First-principles data

When Li_Hg in MgHgCd2S4 (space group I-42m) is calculated with r²SCAN+rVV10 with HSE06 band edges (remark: further charges may be stable), the unpaired electrons (charge 0) is 1 and the unpaired electrons (charge -1) is 0.00.
We ran DFT-r2SCAN on Mn2Sb3Te(100) surface (space group Pm) (outermost layer a half layer of Mn, subsurface Sb and, on the other side, outermost layer a half layer of Mn, subsurface Te) and found that its mean surface energy is 0.58 J/m² and its mean tensile surface stress averaged over directions is -0.1 N/m.
We ran DFT-r2SCAN on TiCrAs2(10-10) surface (space group P-3m1) (outermost layer As, subsurface Cr) and found that its surface energy is 1.2 J/m².
When Zn4OS3(100) surface (space group P-43m) (outermost layer a half layer of Zn, subsurface 2 S, from the bulk band edges) is calculated with DFT-r2SCAN, the ionization potential is 5.8 eV.